Computed values

crystal & symmetry & case & theory & remark & ¹⁷O A$_{iso}$ [MHz] & anisotropic ¹⁷O hyperfine coupling constant b (A∥ = a + 2b) [MHz] \\
\hline
o-HfO$_{2}$ & #29 & La$_\text{Hf}$ defect, charge 0, spin 1/2, about C1 symmetry, nucleus: O with 1 O at 2.08 Å and 4 Hf at 2.19 to 2.32 Å, 2.08 Å from the atom with the most spin & r2SCAN on HSE06 geometries & a lower, rearranged state exists; the electron may be partly the host's own; in a test radical the isotropic part was over 25% off the all-electron value & -83.7 & -61.3 \\